We ran vdW-DF3-opt1 on orthorhombic WHfS4 (space group Cmm2) and found that its formation enthalpy is -1.16 eV/atom. When orthorhombic DyLuNi2Ga4 (space group Amm2) is calculated with r2SCAN (remark: not the ground state), the formation enthalpy is -0.66 eV/atom. When WAlS4 (space group Cmmm) is calculated with HSE06 (remark: doubtful: it includes the strain energy of another functional's geometry), the formation enthalpy is -0.54 eV/atom. When Cu3NbTe4 (space group I-42m) is calculated with r2SCAN, the formation enthalpy is -0.16 eV/atom. When Pd3NiAu2 (space group P4/mmm) (spins ferromagnetic) is calculated with PBEsol, the formation enthalpy is -0.04 eV/atom. When Mo4Cr3WMn4In4 (space group P-43m) is calculated with AM05 (remark: doubtful: it includes the strain energy of another functional's geometry), the formation enthalpy is 0.36 eV/atom. We ran MACE-MPA-0 (machine-learned potential) on hexagonal Zr3PdNiCuAl3 (space group P-6) and found that its formation enthalpy is -0.62 eV/atom. We ran RPA@r2SCAN on triclinic H3S2 (space group P1) (remark: doubtful: it includes the strain energy of another functional's geometry) and found that its formation enthalpy is -0.18 eV/atom. We ran r2SCAN on FeCu9Zn2 (space group P4/mmm) (remark: doubtful: it includes the strain energy of another functional's geometry) and found that its formation enthalpy is 0.02 eV/atom. When trigonal NiAgPd2In2 (space group P3m1) is calculated with MACE-MPA-0 (machine-learned potential), the formation enthalpy is -0.30 eV/atom. We ran MACE-MPA-0 (machine-learned potential) on cubic CoAuAgIn (space group F-43m) (remark: not the ground state) and found that its formation enthalpy is 0.15 eV/atom. When orthorhombic Mn3CuPtNi7 (space group Pmmm) is calculated with PBEsol, the formation enthalpy is -0.10 eV/atom. When tetragonal Ti6CoZn (space group I4/mmm) is calculated with HSE06 (remark: doubtful: it includes the strain energy of another functional's geometry), the formation enthalpy is -0.13 eV/atom. We ran r2SCAN on tetragonal Gd2NBi (space group P4/nmm) and found that its formation enthalpy is -1.45 eV/atom. We ran SevenNet-0 (machine-learned potential) on orthorhombic MgSc3O (space group Cmmm) and found that its formation enthalpy is -1.31 eV/atom. We ran r2SCAN on monoclinic W2Ru2Cu3Ni (space group Cm) and found that its formation enthalpy is 0.22 eV/atom. When GeS2 (space group P41212) is calculated with r2SCAN, the formation enthalpy is -0.35 eV/atom. Experiment gives GeS2 (phase not stated) a formation enthalpy of -125.4 kJ/mol (298 K). When trigonal Hf3TiBi2As2 (space group P-3m1) (P-3m1 atomic arrangement with 50% mixed pairs) is calculated with r2SCAN+SOC (remark: doubtful: it includes the strain energy of another functional's geometry), the formation enthalpy is -0.71 eV/atom. When Sc3NiCu2Al3 (space group P-62m) is calculated with AM05, the formation enthalpy is -0.52 eV/atom. We ran PBEsol on In4Ga3P5Sb2 (space group R3m) and found that its formation enthalpy is -0.02 eV/atom. We ran r2SCAN+SOC on Y3Sc3C2 (space group C2) and found that its formation enthalpy is -0.33 eV/atom. We ran r2SCAN on La2LiAuIn4 (space group Amm2) and found that its formation enthalpy is -0.60 eV/atom. We ran r2SCAN+rVV10 on rhombohedral Y3SbO6 (space group R-3) (remark: doubtful: it includes the strain energy of another functional's geometry) and found that its formation enthalpy is -3.23 eV/atom. We ran PET-OMat-S (machine-learned potential) on MgCd3S2TeSe (space group Pm) and found that its formation enthalpy is -0.72 eV/atom.